Computed values

Sr2WO5 (P21/c, #14) was studied in r2SCAN, where its crystallographic density Dx equals 5.31 g/cm3 and its energy of cohesion equals 6.06 eV atom⁻¹.
IrAg (P2/m, #10) (no spin) was studied in r2SCAN, where its crystallographic density Dx equals 15.91 g/cm3, its energy of cohesion equals 4.93 eV atom⁻¹ and its D(EF) equals 0.585 per eV per atom.